DFT results

- AgAuSe3 (space group C2/c): r2SCAN+rVV10 ρ 6.90 g/cm^3, formation energy ΔEcp relative to the most competing phases 181 meV atom⁻¹, cohesive energy Ec 2.94 eV/atom
- Co5CrGe2 (space group P4/mmm): PBE ρ 8.76 g/cm^3, formation energy ΔEcp relative to the most competing phases 36 meV atom⁻¹, cohesive energy Ec 4.66 eV/atom, DOS at the Fermi level 1.05 per eV per atom
- copper hydroxyfluoride (Cu(OH)F) (space group P2_12_12_1): r2SCAN+rVV10 ρ 4.86 g/cm^3, formation energy ΔEcp relative to the most competing phases -17 meV atom⁻¹, cohesive energy Ec 3.89 eV/atom
- PdHgSe2 (space group C2/m): optB86b-vdW ρ 8.27 g/cm^3, formation energy ΔEcp relative to the most competing phases 49 meV atom⁻¹
- La2PoTe (space group R-3m): r2SCAN+rVV10 ρ 7.28 g/cm^3, formation energy ΔEcp relative to the most competing phases -8 meV atom⁻¹, cohesive energy Ec 5.01 eV/atom, DOS at the Fermi level 0.61 per eV per atom
- AlCuZr (space group Imma): r²SCAN ρ 6.20 g/cm^3, formation energy ΔEcp relative to the most competing phases 17 meV atom⁻¹, cohesive energy Ec 4.85 eV/atom, DOS at the Fermi level 0.51 per eV per atom
- Ni3LaB2 (space group P6/mmm): r²SCAN ρ 7.94 g/cm^3, cohesive energy Ec 5.36 eV/atom, DOS at the Fermi level 0.794 per eV per atom
- Eu2Be2AsP (space group P-6m2): r²SCAN ρ 6.36 g/cm^3, formation energy ΔEcp relative to the most competing phases 52 meV atom⁻¹, cohesive energy Ec 3.96 eV/atom, DOS at the Fermi level 0.54 per eV per atom
- Mn5Ga2O8 (space group I-4): r2SCAN+U ρ 4.50 g/cm^3
- AlSbBr6 (space group C2/m): r2SCAN+D4 ρ 3.70 g/cm^3, formation energy ΔEcp relative to the most competing phases 6 meV atom⁻¹
- Cu2SiS3 (space group Cmc2_1): r²SCAN ρ 3.99 g/cm^3, formation energy ΔEcp relative to the most competing phases 8 meV atom⁻¹, cohesive energy Ec 4.10 eV/atom [measured: density = 3.81 g/cm³ (high-temperature form)]
- lead nickelate (PbNiO3) (space group R3c): r2SCAN+U ρ 8.81 g/cm^3, formation energy ΔEcp relative to the most competing phases -19 meV atom⁻¹
- KAuSb (space group Cmcm): r²SCAN ρ 5.63 g/cm^3, formation energy ΔEcp relative to the most competing phases 28 meV atom⁻¹, cohesive energy Ec 2.72 eV/atom
- Li2MoO4 (space group R3): PBE ρ 2.28 g/cm^3, formation energy ΔEcp relative to the most competing phases 31 meV atom⁻¹, cohesive energy Ec 5.32 eV/atom [measured: Li2MoO4 (R-3): density = 3.03 g/cm³ (single crystal)]
- Ir4EuLa (space group F-43m): r²SCAN ρ 15.63 g/cm^3, formation energy ΔEcp relative to the most competing phases 8 meV atom⁻¹, cohesive energy Ec 6.44 eV/atom, DOS at the Fermi level 1.32 per eV per atom
- AuTlI3 (space group C2/m): r2SCAN+rVV10 ρ 6.90 g/cm^3, cohesive energy Ec 2.43 eV/atom